Computed values

vicinal Rh(211) surface covered by a layer of atomic N, 5.6 N/nm² by rev-vdW-DF2 (remark: this method missed its lab check on pure metals; metastable, as a structure with two adatoms bonded lies lower) → average binding energy per N with μ_N = E(NH3, g) − (3/2) E(H2, g), negative if exothermic 0.45 eV